thermal (plasma-free) ALD of Ir on Ir(111), IrH(PF3)4 + CH3OH chemistry, doses: 10 Pa for 2 s then 100 Pa for 10 s, with 5 s purges; a mean-field microkinetic model on RPBE//rev-vdW-DF2 (worse than guessing on published processes) (remark: this model missed its lab check; no growth of Ir; that may be false, as this functional puts deposition too far uphill); net number of Ir atoms deposited per unit area per cycle at 100 °C 0.00 atoms/nm²; net number of Ir atoms deposited per unit area per cycle at 200 °C 0.00 atoms/nm²; net number of Ir atoms deposited per unit area per cycle at 300 °C 0.00 atoms/nm²; net number of Ir atoms deposited per unit area per cycle at 400 °C 0.00 atoms/nm²